Simulation summary

| Formula | Space group | Theory | Calculated smallest direct gap [eV] |
|---|---|---|---|
| In2ScBN4 | R3m, rhombohedral | rev-vdW-DF2 | 0.684 |